We ran DFT (PBEsol) on cubic Hf4BN3 (Pm-3m, no. 221) and found that its ρ_calc is 13.39 g/cm^3, its E_compound − E_competing phases is 12 meV/atom and its electronic density of states at the Fermi level N(EF) is 0.27 per eV per atom.
When BeNi7Al16O32 (Cm) is calculated with r²SCAN+U, the ρ_calc is 4.35 g/cm^3 and the E_compound − E_competing phases is 62 meV/atom.
We ran r²SCAN+U on Zn16VW7O32 (C2) and found that its ρ_calc is 6.54 g/cm^3, its E_compound − E_competing phases is 165 meV/atom and its electronic density of states at the Fermi level N(EF) is 0.16 per eV per atom.
When Hf2NbB6 (P6/mmm) is calculated with r2SCAN meta-GGA, the ρ_calc is 9.84 g/cm^3, the E_compound − E_competing phases is 5 meV/atom, the cohesive energy Ec is 7.22 eV per atom and the electronic density of states at the Fermi level N(EF) is 0.20 per eV per atom.
When G-phase Co16Hf6Si7 is calculated with r2SCAN meta-GGA, the ρ_calc is 10.17 g/cm^3, the E_compound − E_competing phases is -64 meV/atom, the cohesive energy Ec is 5.66 eV per atom and the electronic density of states at the Fermi level N(EF) is 0.39 per eV per atom.
We ran r2SCAN meta-GGA on orthorhombic InBaAs (Pnma, no. 62) and found that its ρ_calc is 5.61 g/cm^3, its E_compound − E_competing phases is -18 meV/atom, its cohesive energy Ec is 3.45 eV per atom and its electronic density of states at the Fermi level N(EF) is 0.09 per eV per atom.
When tetragonal ScCaSb (I4/mmm, no. 139) is calculated with r²SCAN+rVV10, the ρ_calc is 4.19 g/cm^3, the E_compound − E_competing phases is -4 meV/atom, the cohesive energy Ec is 4.07 eV per atom and the electronic density of states at the Fermi level N(EF) is 0.48 per eV per atom.
We ran r²SCAN+rVV10 on tetragonal MgKAs (P4/nmm, no. 129) and found that its ρ_calc is 2.92 g/cm^3, its E_compound − E_competing phases is -125 meV/atom and its cohesive energy Ec is 2.79 eV per atom.
We ran r2SCAN meta-GGA on D019 Fe3Sn (P63/mmc) and found that its ρ_calc is 8.41 g/cm^3, its E_compound − E_competing phases is 67 meV/atom and its electronic density of states at the Fermi level N(EF) is 0.55 per eV per atom.
We ran r2SCAN meta-GGA on tetragonal PrLi2Ge2 (I4/mmm, no. 139) and found that its ρ_calc is 4.99 g/cm^3, its E_compound − E_competing phases is 8 meV/atom and its electronic density of states at the Fermi level N(EF) is 0.24 per eV per atom.
We ran r2SCAN meta-GGA on hexagonal Ni3MnSc2 (P6_3/mmc, no. 194) and found that its ρ_calc is 6.26 g/cm^3, its E_compound − E_competing phases is -13 meV/atom, its cohesive energy Ec is 4.63 eV per atom and its electronic density of states at the Fermi level N(EF) is 0.53 per eV per atom.
We ran r2SCAN meta-GGA on tetragonal Ir5Sc2GeB2 (P4/mbm, no. 127) and found that its ρ_calc is 14.20 g/cm^3, its E_compound − E_competing phases is -14 meV/atom, its cohesive energy Ec is 6.84 eV per atom and its electronic density of states at the Fermi level N(EF) is 0.24 per eV per atom.